Simulation summary

the reaction TaCp(CO)3* → Ta(CO)3* + (Cp)* on Si-terminated TaSi2(10-12) | harmonic transition-state theory on optB88-vdW//rev-vdW-DF2 (remark: the same calculation in rev-vdW-DF2 missed its lab check on barriers; the surface itself rearranges; the barrier may be far too high, as the path may not begin at the reactant's lowest pose; no saddle was found on the path) | log10 of the forward rate constant in s⁻¹ at 200 °C -0.8 | log10 of the forward rate constant in s⁻¹ at 300 °C 2.0 | log10 of the forward rate constant in s⁻¹ at 400 °C 3.9 | log10 of the reverse rate coefficient in s⁻¹ per surface site at 300 °C, for unit coverages of the reacting species 5.1
*MoO$_2$(NH$_2$)Br$_2$ + *H → *MoO$_2$(NH$_2$)Br + *HBr over Mo/N-terminated β-phase Mo$_2$N(001) | rev-vdW-DF2 (remark: this method missed its lab check; a much lower path may exist; only an estimate, as no saddle converged) | E$_a$ relative to separately adsorbed reactants 1.80 eV
NiSi(010) (clean surface, Pnma indexing, b = shortest axis), C atom (in C3NiO3; bonded to O and Ni, and to Ni of the surface) of reacted Ni(CO)4 (split into C3NiO3 (on Ni and Si) and CO (on Ni)), coverage 0.89 per nm² | r2SCAN on r2SCAN+rVV10 geometries (remark: the thin slab distorts; the surface is metastable, as it has a lower form; other products may be lower) | Bader effective charge of carbon in the ground state 0.89 e | final-state partial charge on C from Bader analysis, including the charge of the core hole 0.21 e | Bader electrons gained by the adsorbate upon core-hole creation (overestimates the charge transfer) 1.06
titanium (Ti) (P6$_3$/mmc), randomly located carbon interstitial defects (C_i), 12.0 per 100 lattice sites, atoms at rest, averaged over directions | r2SCAN + Kubo-Greenwood on PBEsol geometries (remark: not checked against measurements) | residual resistivity ρ$_0$ 151 μΩ·cm | ρ$_{res}$/c (c = defect concentration) 13 μΩ cm per % of sites
3C-SiC (F-43m), interstitial Ta, charge +3, no free-carrier scattering | PBEsol (partly with r2SCAN force constants) + T-matrix and Boltzmann transport (remark: the same calculation in r2SCAN missed its lab check on dopants that give free carriers; the defect's scattering is probably a little low; may not be converged in the phonon mesh; from a small supercell, whose images affect the defect strongly; rough, as a distortion around the defect is nearly unstable) | κ$_{lat}$(300 K) at a defect concentration of 1×10¹⁷ cm⁻³ 476 W m⁻¹ K⁻¹ | phonon heat conductivity for 1 × 10¹⁸ defects per cubic centimetre at 300 K 434 W m⁻¹ K⁻¹ | lattice heat conductivity for 1 × 10¹⁹ defects per cubic centimeter at 300 K 287 W m⁻¹ K⁻¹ | phonon thermal conductivity at 300 K and a defect density of 1 × 10²⁰ cm⁻³ 102 W m⁻¹ K⁻¹
InGaZnO$_4$ quenched into the amorphous state at 270 K ps⁻¹, Ga atom (bonded to 5 O at 1.92 to 2.04 Å), defect-free, quenched sample 7 | r2SCAN with semicore states (remark: such values missed their lab check; a learned potential made the glass) | ⁷¹Ga NMR quadrupolar coupling parameter C_Q 17.9 MHz
amorphous 5:1:6 indium-gallium-zinc oxide, In atom (bonded to 5 O; 3.52 Å from the defect) at interstitial H (charge +1; as a hydroxyl; nearest metals Zn at 2.2 Å, Zn at 2.5 Å, In at 2.6 Å, In at 2.7 Å and Ga at 2.9 Å) | LAK on r2SCAN geometries (remark: such values missed their lab check, which had only other elements; a learned potential made the glass) | QCC C_Q for In-115 195 MHz
short-circuited HfN(111)/Pca2_1-Hf$_{0.5}$Zr$_{0.5}$O$_2$(001)/HfN(111) heterostructure with each electrode terminated by its Hf plane, 8 cation planes thick, ordered alloy, rock-salt HfN strained to fit the film, abrupt single-domain model, polarization counted from cubic fluorite | TASK on r2SCAN+rVV10 geometries (remark: the same calculation in r2SCAN+rVV10 missed its lab check; the electrode is strained by up to 5.3%; includes any change in the interface's bonding) | change in electron Schottky barrier height on polarization reversal (P away from minus toward the electrode) 0.39 eV
beta-silicon nitride, substitutional hafnium impurity at the silicon site, neutral, 1e20 defects/cm³ | PBEsol (partly with r2SCAN force constants) + T-matrix and Boltzmann transport (remark: the same calculation in r2SCAN missed its lab check; this method makes the pure crystal's conductivity far too high) | mean rate of pure mass-difference scattering of phonons by defects at 2 THz 7.8 ns⁻¹ | mean rate of pure mass-difference scattering of phonons by defects at 3 THz 94 ns⁻¹ | mean rate of pure mass-difference scattering of phonons by defects at 4 THz 390 ns⁻¹ | mean rate of pure mass-difference scattering of phonons by defects at 6 THz 130 ns⁻¹ | mean rate of pure mass-difference scattering of phonons by defects at 8 THz 79 ns⁻¹ | mean rate of pure mass-difference scattering of phonons by defects at 12 THz 66 ns⁻¹
gas-phase reaction WOCl4(AsH3) → WOCl4 + AsH3 | PBE0-D3(BJ) (remark: this method missed its lab check) | DH_298 (bond dissociation enthalpy) 34.7 kJ/mol | reaction entropy at 298 K and 1 bar 147 J/(mol K)
gas-phase reaction e + Co(CO)$_2$(NO) → CO⁺ + Co(CO)(NO) + 2e | B2GP-PLYP-D3(BJ)//ωB97X-D3(BJ) (remark: not checked against measurements) | E$_{th}$ (thermochemical, 0 K) 15.45 eV
adsorbate-free Mo(110) surface, ordered monolayer of the sulfonic acid C18H38O3S (R-SO3H → RSO3* + ½ H2, R = octadecyl), 4.09 molecules per nm², 2 per cell | BEEF-vdW on rev-vdW-DF2 geometries (remark: not checked against measurements) | reaction energy per molecule relative to the uncoated surface and gas-phase molecules (negative = favorable) -3.20 eV | substrate work function before coating 4.80 eV
gas-phase ion-pair formation e⁻ + PMe2(NHtBu) → PMe(NHtBu)⁺ + CH3⁻ + e⁻ | ωB97M-V//ωB97X-D3(BJ) (remark: not checked against measurements) | E$_{th}$ (thermochemical, 0 K) 9.01 eV
CCN/t-MoSi$_2$(112) (Si-terminated) | rev-vdW-DF2 (remark: this method missed its lab check) | formation energy (gas-phase references: CH$_4$, NH$_3$, H$_2$) 3.55 eV
SiF4 adsorbed on hydroxylated α-Al2O3(0001), with 15.3 bridging OH per nm², coverage 0.73 per nm², intact | RPBE-D3//r2SCAN+rVV10 (remark: not checked against measurements; a bond of the surface opens) | E$_{ad}$ (negative values indicate attraction to the surface) -0.49 eV
m-Hf$_{0.5}$Zr$_{0.5}$O$_2$ (space group P21/c) with substitutional Al at 12.5% and Ce at 6.25% of cation sites plus charge-compensating vacancies at 3.12% of O sites, stress-free, one quasi-random Hf13Zr13Al4Ce2O62 cell | DFT-r2SCAN | mean static dielectric constant at fixed strain 19.6 | lowest principal static dielectric constant at constant strain 16.9 | intermediate principal component of the static permittivity tensor (clamped) 19.9 | largest principal low-frequency dielectric constant, clamped (fixed strain) 22.2
bare anatase TiO2(101), surface Ti atom (bonded to 5 O, and to Cl of the adsorbate; 0.8 Å below the adsorbate-free surface's top heavy atom) beside the adsorbed product of the step MoO2Cl2 → MoO2Cl* + Cl*, coverage 0.86 per nm² | r2SCAN ΔSCF on r2SCAN+rVV10 geometries (remark: its lab check passed, but had no case like this; the product may have lower forms; less sure for a transition metal in a compound) | ΔBE(Ti 2p3/2) vs. the substrate peak -0.19 eV | initial-state contribution to the Ti 2p3/2 core-level shift relative to the substrate peak -0.37 eV | ΔBE_final(Ti 2p3/2) vs. substrate peak 0.18 eV
the reaction CCHCCHC* → CCHC* + CHC* on Ru(0001) precovered with 9.8 O per nm², 1.02 nm² cell | RPBE//rev-vdW-DF2 (remark: not checked against measurements; the layer rearranges into a higher form than its reference, and a lower one may exist) | reaction energy relative to isolated adsorbed species, without coadsorbate interactions 0.58 eV
[Zn(C$_2$H$_4$NO$_2$)(H$_2$O)$_4$]⁺(aq), octahedral, singlet, ligand bound by 1 amine N and 1 carboxyl O; ligand, in any protonation state: glycinate | B3LYP-D4/C-PCM with 12 explicit outer waters | mean coordination bond length ⟨Zn–O(carboxyl)⟩ 2.124 Å | mean zinc–amine nitrogen bond length 2.141 Å | average Zn–O distance to the coordinated water molecules 2.162 Å | n$_{HB}$ donated to outer-shell waters 9 | number of solute–outer water hydrogen bonds with the solute as acceptor 5
aqueous acid–base equilibrium [Cu(C$_2$O$_4$)(H$_2$O)$_4$] ⇌ [Cu(C$_2$O$_4$)(OH)(H$_2$O)$_2$]⁻ + H⁺ + H$_2$O, ligand, in any protonation state: oxalate | LC-ωPBE-D3(BJ)/SMD//B3LYP-D4 with no outer waters and a literature proton hydration energy (remark: the same calculation in ωB97M-V/SMD missed its lab check; the method's mean absolute error on like measurements is 4.1 log units) | acid dissociation constant (pKa) at 25 °C 8.6
otherwise H-terminated GaN(0001) under +1.5% in-plane strain, reaction NH3(g) + CH3* → NH2* + CH4(g) (exchange with a surface group; the molecule's H atom bonds to the surface group's C atom, and the rest of the molecule stays on the surface) at a surface Ga atom, H on three top atoms in four, a neighbouring Ga bears H, 1.08 nm² cell | transition-state theory on HSE06-D3(BJ)//r2SCAN+rVV10 (remark: not checked against measurements) | log rate (base 10, s⁻¹ per free site) with the gas at 1 Torr as the initial state, at 700 °C 3.8 | log rate (base 10, s⁻¹ per free site) with the gas at 1 Torr as the initial state, at 900 °C 3.5 | log rate (base 10, s⁻¹ per free site) with the gas at 1 Torr as the initial state, at 1100 °C 3.4 | lg(k/s⁻¹), adsorbed state → TS, at 700 °C 5.6 | lg(k/s⁻¹), adsorbed state → TS, at 900 °C 6.9 | lg(k/s⁻¹), adsorbed state → TS, at 1100 °C 7.8
Co(0001) (clean surface), reaction C2H3O2* → C2H3O* + O* at a full inhibitor layer of acetic acid (bound by AcOH → C2H3O2* + ½ H2; 6.8 per nm²), 1.47 nm² cell | rev-vdW-DF2//r2SCAN+rVV10 (remark: r2SCAN+rVV10 missed its lab check on layers' densities and losses; other bonds change too; the products may lie far above their lowest places) | reaction energy with products adsorbed 0.98 eV
interstitial Mo in OSG (SiCOH) (a quarter of bridging linkages CH$_2$), charge +1, mean over cells' lowest sites | DFT-r2SCAN (remark: the glass is a bond-switching model) | Bader charge of Mo 1.26 e | total magnetization 3.7 μ_B
gas-phase reaction Si(NH2)(OMe)3 → Si(OMe)3 + NH2 | a collision-limit estimate on PBE0-D3(BJ) (remark: not checked against measurements) | maximum possible log10 k∞ at 200 °C, k∞ in s⁻¹ -32.7 | maximum possible log10 k∞ at 300 °C, k∞ in s⁻¹ -23.9 | maximum possible log10 k∞ at 400 °C, k∞ in s⁻¹ -17.6
PCl$_3$/m-ZrO$_2$($\bar{1}$11) (clean surface), coverage 0.75 per nm², intact | ωB97M-V//r2SCAN+rVV10 (remark: not checked against measurements; at best metastable, as a reacted form is lower in r2SCAN+rVV10) | E$_{ad}$ (negative values indicate attraction to the surface) -1.06 eV
hexagonal La2O3 (P-3m1), vacancy of O, charge -2, spin 1, on the O site with 4 La at a mean 2.39 Å, about C3v symmetry, nucleus: O with 4 La at 2.35 to 2.48 Å, 7.78 Å from the atom with the most spin | DFT-HSE06 | oxygen-17 hyperfine interaction tensor eigenvalue closest to zero 2.25 MHz | ¹⁷O principal hyperfine coupling constant (middle by magnitude) 2.25 MHz | largest-magnitude principal value of the ¹⁷O hyperfine tensor 2.75 MHz | core contribution to the ¹⁷O Fermi contact term -0.07 MHz
gas-phase reaction AsH2(OEt) → AsH3 + MeCHO | ωB97M-V//PBE0-D3(BJ) (remark: not checked against measurements) | one-step activation enthalpy at 298 K 283.0 kJ/mol | G$_{TS}$ − G$_{reactants}$ at 298 K and 1 bar, single step 282 kJ/mol | G$_{TS}$ − G$_{reactants}$ at 500 K and 1 bar, single step 281 kJ/mol | G$_{TS}$ − G$_{reactants}$ at 700 K and 1 bar, single step 281 kJ/mol
the reaction CH3OH* → CH2OH* + H* on Rh(111) precovered with 9.9 CO per nm², 1.01 nm² cell | rev-vdW-DF2 (remark: the barrier may be too high, as the path starts above the reactants' lowest state) | C-H separation at the saddle point for the dissociating bond 1.77 Å | ν‡ (magnitude of the imaginary frequency, fixed slab) 778 cm^-1 | net charge on the adsorbate at the saddle point (Bader partitioning) 0.41 e | ΔE$_{ZPE}$‡ for the forward reaction -0.17 eV
beryllium–iodine neutral-atom pair in isolation, lowest electronic state found, the interaction energy over the bare nuclei's repulsion | scalar-relativistic r2SCAN (remark: not checked against measurements) | screening function at an interatomic distance of 1.6 Å 0.000811 | screening function at an interatomic distance of 1.8 Å -0.000957 | screening function at an interatomic distance of 2 Å -0.00186
GaP (F-43m), interstitial Na at the intrinsic stacking fault on (111), charge +1, relative to its lowest site in the bulk on the polar fault's lower-energy side | PBEsol on rescaled r2SCAN geometries (VASP) (remark: not checked against measurements; uncertain by about 0.005 eV from the potential step across the fault) | defect site energy at a distance of 1.5 Å from the central plane of the fault in the cation-face direction (coordination: 3 P, 3 Ga) -0.529 eV
hydroxylated wurtzite ZnO(0001) surface at a bridging OH coverage of 5.6 nm⁻², band of the bend of OH bonded to three Zn (the lower in wavenumber of 2 such; one mode per cell) at the reacting site before the step O-H* + MoO2Cl2 → O-MoO2Cl* + HCl, 1.1 nm² cell | DFT-PBEsol (remark: not checked against measurements; the slab has an unscreened polarization field; less sure, as it couples to atoms that were held) | IR band intensity per simulation cell (electric field along the surface normal) 0.0 km/mol
the aqueous reaction HF + SiH2F(SiH3) → SiH2F2 + SiH4, undissociated molecules at 1 mol/L in pure water, no explicit solvent | ωB97M-V/SMD//B3LYP-D4 (remark: checked against only a few measurements; the continuum hydrates HF too weakly) | ΔG$_{rxn}$ at 25 °C -147.7 kJ/mol | change in electronic energy on reaction -142.9 kJ/mol